DFT results

With rev-vdW-DF2, we obtain for Ti(HN(CH3)2)(NH2)Cp adsorbed on N/Ti-terminated TiN(100) a shortest Ti–N bond length between adsorbate and surface of 2.03 Å, a minimum Ti(ads)-Ti(surf) bond distance of 2.95 Å, a shortest N–Ti bond length between adsorbate and surface of 2.20 Å, a maximum Ti–N bond distance in the adsorbate of 2.37 Å, a C-N bond length of the adsorbed species of 1.48 Å and a maximum Ti–C bond distance in the adsorbate of 2.42 Å.